HSE06 gives substitutional C on the N site in Ca₃B₂N₄ (space group Pnnm, no. 58) (Wyckoff position 4g (0.08, 0.75, 0)) a charge-state transition level (+/0) referenced to the VBM of 0.53 eV, a charge-state transition level (+/0) under the CBM of 3.04 eV, a charge-state transition level (0/−) referenced to the VBM of 1.35 eV and a charge-state transition level (0/−) under the CBM of 2.22 eV.